First-principles data

Task: estimate the HSE result for YInSc₃N₅ (Imm2).
Answer: lowest ω_opt(Γ) (< 0 if imaginary) 104.8 cm⁻¹

Q: What does SevenNet-0 (machine-learned potential) give for Hf2AlN (R-3m)?
A: The lowest ω_opt(Γ) (< 0 if imaginary) is 93.97 cm⁻¹.

Task: estimate the MACE-MPA-0 (machine-learned potential) result for Y₂SiGeO₇ (P2₁/m).
Answer: formation energy -3.1 eV per atom

Task: estimate the LAK result for CdAg₂GeS₂Te₂ (Fmm2) (remark: doubtful: it includes the strain energy of another functional's geometry).
Answer: formation energy -0.3 eV per atom

Task: estimate the GGA-PBEsol result for SnPb₄S₃TeSe (Imm2).
Answer: maximum phonon frequency at Γ (simulation cell) 215.5 cm⁻¹

Task: estimate the BEEF-vdW result for SrCO₃ (R3m) (-0.75% uniaxial strain along [0001]).
Answer: energy relative to the unstrained structure 0.201 meV atom⁻¹ and uniaxial stress σ (positive in tension) -0.314 GPa

Q: What does GGA-PBEsol give for GaCo₂Ge (Fm-3m)?
A: The elastic modulus C12 is 152.0 GPa, the elastic modulus C44 is 60.22 GPa, the largest local spin magnetic moment μ_spin is 0.641 μB, the ν (Hill average) is 0.358, the longitudinal sound speed in the polycrystalline material is 5.416 km s⁻¹ and the isotropic aggregate VS is 2.545 km s⁻¹.

Q: What does Stillinger-Weber (force field) give for ZnHgS2 (Pmn21) (-1.5% biaxial strain in the (001) plane)?
A: The lowest ω_opt(Γ) (< 0 if imaginary) is 23.43 cm⁻¹.

Q: What does PET-OMat-S (machine-learned potential) give for L12 MnNi3 (Pm-3m) (-1% uniaxial strain along [110]) (remark: without LO-TO splitting)?
A: The highest-frequency Γ mode without LO–TO splitting is 291 cm⁻¹.

Q: What does r²SCAN give for Al₂InN₃ (P3m1)?
A: The a is 3.227 Å, the length of lattice vector c is 8.024 Å, the volumetric mass density is 4.838 g cm⁻³, the average distance from each atom to its closest neighbor is 1.918 Å, the min. Al–1NN distance is 1.853 Å and the longest Al bond length in the first coordination shell is 1.958 Å.

Task: estimate the DFT-LDA result for Nb2WMo (P4mm).
Answer: atomic volume 16 Å^3/atom

Task: estimate the r2SCAN+D4 result for In2Ga2SSe3 (Pm) (remark: doubtful).
Answer: relative permittivity εr (electronic contribution, averaged over directions) 6.702 and n∞ (orientational average) 2.589